First-principles data

Na7(HPO4)2(PO4) (Pmn21) was studied in PBEsol, where its lowest principal piezoelectric d coefficient (E ∥ polar axis) equals -10.7 pC/N, its largest squared coupling factor of the thickness-shear mode equals 14.6 %, its maximum effective transverse piezoelectric coefficient e31,f equals 0.74 C m⁻² and its largest ratio of the squared effective piezoelectric coefficient e31,f to the absolute permittivity equals 5.5 GPa.
Within PBEsol, Ba2BiO6V (Cmc21) is found to have a lowest principal piezoelectric d coefficient (E ∥ polar axis) of 1.1 pC/N, a largest squared coupling factor of the thickness-shear mode of 3.6 %, a maximum effective transverse piezoelectric coefficient e31,f of 0.46 C m⁻² and a largest ratio of the squared effective piezoelectric coefficient e31,f to the absolute permittivity of 1.8 GPa.
CuScSe2 (P3m1) was studied in PBEsol, where its lowest principal piezoelectric d coefficient (E ∥ polar axis) equals 0.6 pC/N, its largest squared coupling factor of the thickness-shear mode equals 0.8 %, its maximum effective transverse piezoelectric coefficient e31,f equals 0.25 C m⁻² and its largest ratio of the squared effective piezoelectric coefficient e31,f to the absolute permittivity equals 0.3 GPa.
Within r2SCAN, F2HgLi2O (Cmc21) is found to have a lowest principal piezoelectric d coefficient (E ∥ polar axis) of -1.0 pC/N, a largest squared coupling factor of the thickness-shear mode of 5.3 %, a maximum effective transverse piezoelectric coefficient e31,f of 0.30 C m⁻² and a largest ratio of the squared effective piezoelectric coefficient e31,f to the absolute permittivity of 1.6 GPa.
LaCuS2 (P3m1) was studied in PBEsol, where its lowest principal piezoelectric d coefficient (E ∥ polar axis) equals -0.5 pC/N, its largest squared coupling factor of the thickness-shear mode equals 0.9 %, its maximum effective transverse piezoelectric coefficient e31,f equals 0.24 C m⁻² and its largest ratio of the squared effective piezoelectric coefficient e31,f to the absolute permittivity equals 0.4 GPa.
Within r2SCAN, CsNbMoO6 (P41) is found to have a lowest principal piezoelectric d coefficient (E ∥ polar axis) of -3.1 pC/N, a largest squared coupling factor of the thickness-shear mode of 6.3 %, a maximum effective transverse piezoelectric coefficient e31,f of 0.93 C m⁻² and a largest ratio of the squared effective piezoelectric coefficient e31,f to the absolute permittivity of 2.0 GPa.
Within PBEsol, BiLuMoO6 (Pca21) is found to have a lowest principal piezoelectric d coefficient (E ∥ polar axis) of -0.1 pC/N, a largest squared coupling factor of the thickness-shear mode of 14.4 %, a maximum effective transverse piezoelectric coefficient e31,f of 0.87 C m⁻² and a largest ratio of the squared effective piezoelectric coefficient e31,f to the absolute permittivity of 3.4 GPa.
Zn2NBr (Pna21) was studied in r2SCAN+rVV10, where its lowest principal piezoelectric d coefficient (E ∥ polar axis) equals -3.6 pC/N, its maximum shear-mode piezoelectric charge coefficient equals 12.5 pC/N and its largest squared coupling factor of the thickness-shear mode equals 1.9 %.